Computed values

compound	case	functional	remark	d(Si–F) of the reacting pair at the TS [angstrom]	d(W–O) of the reacting pair at the TS [angstrom]	d(Si–O) of the reacting pair at the TS [angstrom]	d(W–F) of the reacting pair at the TS [angstrom]
amorphous Al₂O₃ with 7.2×10¹⁴ OH/cm²	reaction O-[C4H12NSi]* + WF6 → O-WF5* + [C4H12NSi]F at a full inhibitor layer of bis(dimethylamino)dimethylsilane (bound by SiMe2(NMe2)2 + H* → SiC4H12N* + C2H7N; 1.8 per nm²), less one molecule per cell,, cell footprint 1.11 nm²	r2SCAN+rVV10	an unconfirmed saddle; one patch of a glass that a learned potential made; other bonds change too; the slab has a lower form	1.83	1.88	1.79	2.17